Simulation summary

CaCu5-type YCu5 (P6/mmm) by WC (remark: doubtful: it includes the strain energy of another functional's geometry) → formation energy from the elements -0.20 eV per atom
Na2Li2Se3S (P3m1) by MACE-MPA-0+D3(BJ) (machine-learned potential) → formation energy from the elements -0.88 eV per atom
BaSrCu2O4 (Amm2) by DFT (PBE) → formation energy from the elements -1.63 eV per atom
Ta2NbCN2 (Cm), Cm ordered phase, 56% dissimilar pairs by DFT (PBE) → formation energy from the elements -0.89 eV per atom
HfZrI8 (P2) by DFT-LDA → formation energy from the elements -1.45 eV per atom
Cu4InGa3O8 (P-3m1) by r2SCAN meta-GGA (remark: doubtful: it includes the strain energy of another functional's geometry) → formation energy from the elements -1.41 eV per atom
CoCuAl (Pm) by DFT (PBE) → formation energy from the elements -0.11 eV per atom
In2Ga3AlP6 (Cm) by PET-MAD-S 1.6 (machine-learned potential) → formation energy from the elements -0.48 eV per atom
MgCdZn8Se10 (P3m1) by DFT (PBE) (remark: doubtful: it includes the strain energy of another functional's geometry) → formation energy from the elements -0.74 eV per atom
In5P2As3 (Imm2) by r²SCAN+D3(BJ) (remark: doubtful: it includes the strain energy of another functional's geometry) → formation energy from the elements -0.37 eV per atom
NaGe5 (P-421m) by PBEsol+D3(BJ) (remark: doubtful: it includes the strain energy of another functional's geometry) → formation energy from the elements -0.02 eV per atom
W2TaSi6 (C2/m) by DFT (PBE) → formation energy from the elements -0.36 eV per atom
TiPt3SSe7 (Pm) by r²SCAN+D3(BJ) → formation energy from the elements -0.64 eV per atom
Cd3ZnSe2Te2 (P3m1) by SevenNet-l3i5+D3(BJ) (machine-learned potential) → formation energy from the elements -0.45 eV per atom
BN (P-6m2) by PET-MAD-S 1.6 (machine-learned potential) (remark: doubtful: it includes the strain energy of another functional's geometry) → formation energy from the elements -1.41 eV per atom; vs experiment: BN (hexagonal, P63/mmc): formation enthalpy = -254.4 kJ/mol, or -1.318 eV/atom (298 K)
HfZrTi2N4 (Pmm2) by MACE-MPA-0 (machine-learned potential) → formation energy from the elements -1.69 eV per atom